## scheelite CaWO4, [001] axis strained uniaxially by +1.5%
GGA-PBEsol results
elastic strain energy: 0.939 meV/atom
uniaxial stress (tension positive): 1.558 GPa

## B20 RuGe [P213, cubic], [001] axis strained uniaxially by -3%
PET-OMat-S (machine-learned potential) results
elastic strain energy: 5.603 meV/atom
uniaxial stress (tension positive): -4.331 GPa

## RbScTe2 [P63/mmc, hexagonal], +1.6% biaxial strain in (0001), no Poisson relaxation
LDA results
elastic strain energy: 3.363 meV/atom
average in-plane normal stress (+ tensile, − compressive): 1.263 GPa

## YHBr2 [P63/mmc, hexagonal], (0001) plane strained biaxially by -1.2%
r2SCAN+D3(BJ) results
elastic strain energy: 2.542 meV/atom
average in-plane normal stress (+ tensile, − compressive): -1.568 GPa

## LiH [R3m, rhombohedral], (0001) plane strained biaxially by -4.5%
r²SCAN results
elastic strain energy: 12.53 meV/atom
average in-plane normal stress (+ tensile, − compressive): -6.005 GPa

## GaScIn2N4 [Cm, monoclinic], (100) plane strained biaxially by -1%
GGA-PBEsol results
elastic strain energy: 3.091 meV/atom
average in-plane normal stress (+ tensile, − compressive): -4.391 GPa

## 2H-SnS2, (0001) plane strained biaxially by -4.5%
LDA results
elastic strain energy: 48.07 meV/atom
average in-plane normal stress (+ tensile, − compressive): -8.428 GPa

## B4P2AsSb [P-4m2, tetragonal], [001] axis strained uniaxially by -4.5%
GGA-PBEsol results
elastic strain energy: 21.17 meV/atom
uniaxial stress (tension positive): -10.78 GPa

## ordered ZnS0.5Te0.5 [P-4m2, tetragonal], [001] axis strained uniaxially by -1.6%
LDA results
elastic strain energy: 0.828 meV/atom
uniaxial stress (tension positive): -0.808 GPa

## ZrFe4Au [F-43m], -0.5% biaxial strain in the (001) plane
MACE-MPA-0 (machine-learned potential) results
elastic strain energy: 0.604 meV/atom
average in-plane normal stress (+ tensile, − compressive): -1.374 GPa

## beta-GaS [P63/mmc], -1.5% uniaxial strain along [0001]
MACE-MPA-0+D3(BJ) (machine-learned potential) results
elastic strain energy: 0.508 meV/atom
uniaxial stress (tension positive): -0.542 GPa

## 2H-SiC, (11-20) plane strained biaxially by +2.4%
GFN1-xTB (tight binding) results
elastic strain energy: 18.09 meV/atom
average in-plane normal stress (+ tensile, − compressive): 10.37 GPa